{"formula": "NH2NH* dissociation to NHNH* + H* at the (111) surface of platinum", "xc": "rev-vdW-DF2", "N-H distance in the transition state (breaking bond) [Å]": 1.51, "magnitude of the transition state's imaginary frequency (rigid slab) [cm-1]": 1079, "net Bader charge on the adsorbate in the transition state [e]": -0.11, "zero-point correction to the forward barrier [eV]": -0.23}
{"formula": "reaction Ti(NH3)CpCl* → Ti(NH2)CpCl* + H* on N/Ti-terminated TiN(100)", "xc": "rev-vdW-DF2", "N-H distance in the transition state (breaking bond) [Å]": 1.34, "magnitude of the transition state's imaginary frequency (rigid slab) [cm-1]": 1368, "net Bader charge on the adsorbate in the transition state [e]": 0.10, "zero-point correction to the forward barrier [eV]": -0.13}